Calculated properties

Hg₂Be₄S₃Se₃ (space group P3m1, No. 156) was studied in SevenNet-0 (machine-learned potential), where its single-crystal elastic constant C44 equals 22.96 GPa, its ν_H equals 0.314, its aggregate compressional wave velocity V_P equals 4.180 km/s, its polycrystalline shear wave velocity equals 2.176 km/s and its θ_D from the mean sound velocity equals 267.3 K. bcc Pt was studied in DFT-LDA, where its density of states within about 0.2 eV of the Fermi energy equals 0.941 states/eV per atom, its average v_F equals 6.900 10⁵ m/s and its energy relative to fcc equals 119.0 meV atom⁻¹. Within GGA-PBEsol, LiCu2VSe3S (space group Cm) is found to have a polycrystalline shear wave velocity of 1.660 km/s and a θ_D from the mean sound velocity of 195.9 K. V₃Au₂ (space group I4/mmm, No. 139) was studied in HSE12, where its volume per atom equals 14.6 A^3/atom. Hf₂C (space group P3̄1m, No. 162) (at the lattice parameters of Ta₂C) was studied in HSE (remark: without LO-TO splitting), where its highest-frequency Γ mode without LO–TO splitting equals 713 cm^-1. Within MS-B86bl, Mn₄AlC (space group I422, No. 97) is found to have an E_f of 0.46 eV atom⁻¹. Within optB88-vdW, Ta₅Ru (space group Cmmm, No. 65) (under uniaxial strain of +4.5% in the [100] direction) is found to have a calculated band gap of 0.00 eV. RuB (space group P6₃/mmc, No. 194) was studied in RPA@r²SCAN, where its relative energy E_rel (reference: P6̄m2 structure) equals 49.44 meV atom⁻¹. Within r²SCAN, PbSn₄S₅ (space group C2/m, No. 12) is found to have an avg. NN distance at the S site (6 neighbors) of 2.922 angstrom. Within GGA-PBEsol, RaPbSe₂ (space group R3̄m, No. 166) is found to have an average electron effective mass of 0.21 m0. BaIn2O2 (space group I41/amd) (on the lattice of BaAu2O2) was studied in HSE, where its density of states within about 0.2 eV of the Fermi energy equals 0.481 states/eV per atom. Within HISS, In4AlP2As3 (space group R3m) is found to have a calculated minimum direct band gap of 1.398 eV. Ca2PdAu (space group Fm-3m) (+0.5% biaxial strain in the (110) plane) was studied in GGA-PBEsol, where its density of states within about 0.2 eV of the Fermi energy equals 0.466 states/eV per atom, its average v_F equals 6.867 10⁵ m/s, its elastic strain energy equals 0.351 meV atom⁻¹ and its average in-plane stress (tensile positive) equals 0.489 GPa. Nb5In (space group P4/mmm) (+1.2% biaxial strain in the (001) plane) was studied in r²SCAN+D3(BJ)-ATM, where its volume per atom equals 18.6 A^3/atom. Within GGA-PBEsol, MgLa₂FeS₆ (space group R3̄, No. 148) is found to have a magnetization M of 0.18 μB per atom. CoCu₅ (space group P4/mmm, No. 123) (under uniaxial strain of +1.5% in the [001] direction) was studied in MEAM (force field), where its volume per atom equals 11.8 A^3/atom. CsCaLaCl₆ (space group P312, No. 149) was studied in r²SCAN, where its volume per atom equals 38.4 A^3/atom. Within vdW-DF, PbGe₈Si₃ (space group P3m1, No. 156) (sheared by +0.75% between the [11̄00] and [112̄0] axes) is found to have an elastic strain energy of 0.074 meV atom⁻¹ and a shear stress τ of 0.198 GPa. MgPd₂Ag₃ (space group P6/mmm, No. 191) was studied in PET-OMat-S (machine-learned potential) (remark: without LO-TO splitting), where its highest-frequency Γ mode without LO–TO splitting equals 271 cm^-1. Within HSE, CsAuCdSe2 (space group Cmme) (+1.5% biaxial strain in the (001) plane, other dimensions held) is found to have a calculated band gap of 2.68 eV. Within HISS, MgCdSn2As4 (space group I-4) is found to have a calculated minimum direct band gap of 1.197 eV and a direction-averaged hole mass m_h (harmonic mean) of 0.181 m0. Pd₂Si₃ (space group P6₃/mmc, No. 194) was studied in AM05, where its bulk modulus equals 156 GPa. Within r²SCAN, LuAu2GaS4 (space group I-4) is found to have a volume per atom of 23.0 A^3/atom. Within r²SCAN, Ru₃RhSn₈ (space group P422, No. 89) is found to have an E_f of -0.17 eV atom⁻¹.